compound	case	theory	result
the reactant complex of the gas-phase protolysis AlF3 + HBr → AlBrF2 + HF	singlet	ωB97X-D3(BJ)	entropy minus the summed entropies of the isolated reactants, all at 1 bar and 298 K -108.6 J/(mol K); Hirshfeld partial charge summed over the first reactant's atoms -0.32 e
reactant complex of the gas-phase reaction Rh(Me-amd)(CO) + PH$_{3}$ → RhH(Me-amd)(PH$_{2}$)(CO) (oxidative addition)	singlet; Me-amd: N,N'-dimethylacetamidinate	ωB97X-D3(BJ)	entropy minus the summed entropies of the isolated reactants, all at 1 bar and 298 K -155.1 J/(mol K); Hirshfeld partial charge summed over the first reactant's atoms -0.14 e
reactant complex of the gas-phase addition MoO2(acac)2 + N2H4 → MoO(NH2NH)(acac)2(OH)	singlet; acac: acetylacetonate	ωB97X-D3(BJ)	entropy minus the summed entropies of the isolated reactants, all at 1 bar and 298 K -154.3 J/(mol K); Hirshfeld partial charge summed over the first reactant's atoms 0.04 e
pre-reactive complex for gas-phase ligand exchange between CuI and SiH$_{2}$Cl$_{2}$ to form CuH and SiHCl$_{2}$I	total electron spin 0	ωB97X-D3(BJ)	entropy minus the summed entropies of the isolated reactants, all at 1 bar and 298 K -136.2 J/(mol K); Cu···Cl separation in the additional bonding contact between the reactants 2.24 Å; MBO(Cu–Cl) for the additional bond between reactants 1 and 2 0.48; Hirshfeld partial charge summed over the first reactant's atoms -0.15 e
post-reaction complex for the gas-phase ligand metathesis IrCl(CO)₃ + AlI₃ → IrI(CO)₃ + AlClI₂	multiplicity = 1	ωB97X-D3(BJ)	entropy minus the summed entropies of the isolated reactants, all at 1 bar and 298 K -175.6 J/(mol K); Ir···I separation in the additional bonding contact between the reactants 2.76 Å; MBO(Ir–I) for the additional bond between reactants 1 and 2 0.41; Hirshfeld partial charge summed over the first reactant's atoms -0.03 e
pre-reactive complex for gas-phase ligand exchange between VOCl$_{3}$ and AlI$_{3}$ to form VOCl$_{2}$I and AlClI$_{2}$	total electron spin 0	ωB97X-D3(BJ)	entropy minus the summed entropies of the isolated reactants, all at 1 bar and 298 K -161.4 J/(mol K); O···Al separation in the additional bonding contact between the reactants 1.96 Å; MBO(O–Al) for the additional bond between reactants 1 and 2 0.48; Hirshfeld partial charge summed over the first reactant's atoms 0.23 e
the reactant complex of the gas-phase protolysis Ta(CH3)3(OH)Cl + H2O → Ta(CH3)3(OH)2 + HCl	singlet	ωB97X-D3(BJ)	entropy minus the summed entropies of the isolated reactants, all at 1 bar and 298 K -139.7 J/(mol K); Hirshfeld partial charge summed over the first reactant's atoms -0.17 e
an intermediate of the gas-phase ligand exchange W(CH3)Cl4 + Al(CH3)3 → W(CH3)2Cl3 + Al(CH3)2Cl	doublet, with both the old and the new bonds	ωB97X-D3(BJ)	entropy minus the summed entropies of the isolated reactants, all at 1 bar and 298 K -187.6 J/(mol K); Hirshfeld partial charge summed over the first reactant's atoms -0.12 e; integrated spin density on the atoms of reactant 1 0.98